{"compound": "amorphous InGaZnO4", "system": "In atom (bonded to 5 O; 3.02 Å from the defect) at an O vacancy holding one H (charge -1; as H on metal; the missing O was bonded to 1 In, 1 Ga and 2 Zn; nearest metals Zn at 1.9 Å, Zn at 2.1 Å, In at 2.7 Å, Ga at 2.7 Å and Zn at 3.1 Å)", "method": "LAK on r2SCAN geometries", "remark": "such values missed their lab check, which had only other elements; a learned potential made the glass; metals trap two of the electrons, and in HSE06 such forms are almost never as stable as charge +1", "C_Q (e²qQ/h) of ¹¹⁵In [MHz]": 234}